[N12] B-type Gd2O3, scandium replacing gadolinium (site 1 of 3), substituted fraction x = 1/12 (remark: doubtful: it includes the strain energy of another functional's geometry): substitution energy = 0.35 eV
[DFT (PBEsol)] tetragonal PtS, lutetium replacing platinum, substituted fraction x = 1/16: substitution energy = -2.40 eV
[DFT (PBEsol)] RuBi2O6 (C2/m, #12), sulfur replacing bismuth (8-fold site), substituted fraction x = 1/8: substitution energy = 1.32 eV
[AM05] ZrAg5 (P4/mmm, #123), cadmium replacing silver (site 3 of 3), substituted fraction x = 1/20 (remark: doubtful: it includes the strain energy of another functional's geometry): substitution energy = -0.17 eV
[DFT (PBEsol)] KNa2BO3 (Pmmn, #59), silver replacing sodium, substituted fraction x = 1/8: substitution energy = 2.90 eV
[r2SCAN+rVV10] CrV2WN4 (P-6m2), O substituting for N (next to 3 V and 3 W), 1 in 16: substitution energy = -0.18 eV
[DFT (PBEsol)] In6NP3As2 (Pm), Sn substituting for In (site 2 of 6), 1 in 12: substitution energy = 0.22 eV
[DFT (PBEsol)] Sr2CaTaO6 (P2_1/c, #14), barium replacing calcium, substituted fraction x = 1/4: substitution energy = 1.36 eV